DFT results

r²SCAN run on Cs2NpO4(O2) (Immm) finished: nearest-neighbour O–O distance = 1.33 Å, minimum neptunium–oxygen bond distance d_min = 1.88 Å, minimum cesium–oxygen bond distance d_min = 3.03 Å
r2SCAN+U run on NiNa2TeO6 (P-31c) finished: calculated band gap = 2.0 eV
r2SCAN+rVV10 shifted to the HSE06 gap run on InNaK2Cl4 (P2/m) finished: n(0) = 1.75, ε_inf = 3.05, n at 589 nm = 1.80, long-wavelength Δn = 0.009, optical anisotropy Δn (589 nm) = 0.005, Abbe number = 21
r2SCAN+rVV10 run on Na2BiInCl6 (R3) finished: calculated direct band gap = 3.37 eV, bandgap calculated with spin–orbit coupling (SOC) = 2.21 eV